When gaseous GeMe2(NMe2) (name: (dimethylamido)dimethylgermanium) is calculated with binary-encounter-Bethe (BEB) theory on Hartree-Fock orbitals with an ωB97M-V threshold (remark: not checked against measurements), the total ionization cross section at an incident electron energy of 8 eV is 0.265 Å², the total ionization cross section at an incident electron energy of 10 eV is 0.706 Å², the total ionization cross section at an incident electron energy of 12 eV is 1.35 Å², the total ionization cross section at an incident electron energy of 15 eV is 2.76 Å², the total ionization cross section at an incident electron energy of 20 eV is 6.58 Å² and the total ionization cross section at an incident electron energy of 30 eV is 12.1 Å².
When the Si_Ge defect in rutile GeO2 (neutral charge state, isotropic average) is calculated with r²SCAN + T-matrix and Boltzmann transport (remark: this method missed its lab check), the threshold defect concentration (10% decrease in lattice thermal conductivity κ_lat, 300 K) is 1.5e+20 cm^-3.
When H at the Σ11(113)[1-10] STGB in bcc Mo (segregant areal density 1.01 nm^-2) is calculated with PBEsol (remark: the same calculation in r2SCAN missed its lab check), the minimum segregation energy over all sites, relative to the most stable bulk Mo site (negative if bound) is -1.00 eV.
We ran HISS on an N dangling bond (backed by three Ga) near the interface of SiO2 on the polar faces of Al0.25Ga0.75N (0.9 Å into the Al0.25Ga0.75N from interface 2, the N face, (000-1), of Al0.25Ga0.75N against SiO2, total charge 0, reaction: N• + H2 → N-H + H) (remark: one path at one site in one model; a route with other bond changes is lower; a higher saddle may be missing; not checked against measurements) and found that its apparent activation energy relative to the separated neutral dangling bond and gas-phase H2 is 1.05 eV.
We ran HSE06 on the Ti_Hf defect in monoclinic HfZrO4 (Pc, #7) (polar orthorhombic phase, Hf and Zr in alternate (001) planes, charge -1, spin 1/2, about C1 symmetry, nucleus: Zr with 7 O at 2.05 to 2.25 Å, 3.42 Å from the atom with the most spin) (remark: hardly checked against measurements for such a metal; the isotropic part is numerically unsure by about 3 MHz; the isotropic part lacks core polarization) and found that its ⁹¹Zr isotropic hyperfine coupling constant is -4.66 MHz.
We ran RPBE + dilute-defect thermodynamics on the Si_Zr defect in orthorhombic ZrSi (Cmcm, #63) (remark: not checked against measurements) and found that its effective formation energy at 300 °C in the stoichiometric crystal is 2.88 eV, its apparent activation energy of defect formation at 300 °C for a 0.2 at.% Si excess is 0.00 eV and its apparent activation energy of defect formation at 300 °C for a 0.2 at.% Zr excess is 7.08 eV.
When an O vacancy near the interface of monoclinic HfO2 with its (001) face on amorphous SiO2 (site with 1 Hf and 1 Si neighbors in amorphous SiO2, 0.6 Å away from interface 2) is calculated with TASK (remark: one site in one model; the same calculation in HSE06 missed its lab check), the spacing of the (q/q−1) and (q+1/q) charge transition levels, U_eff = ε(q/q−1) − ε(q+1/q), at q = 0 is 2.13 eV and the spacing of the (q/q−1) and (q+1/q) charge transition levels, U_eff = ε(q/q−1) − ε(q+1/q), at q = -1 is 0.66 eV.
We ran r²SCAN+rVV10 on rev-vdW-DF2 geometries on an ordered monolayer of the sulfonic acid C8H18O3S (R-SO3H → RSO3* + H*, R = octyl, H* on a surface anion) on bare (001)-oriented monoclinic HfO2 surface (remark: this kind of calculation missed its lab check; at one density or more, includes a rearrangement of the surface) and found that its packing density with the lower energy per molecule (2.53 vs. 3.79) is 2.53 molecules/nm².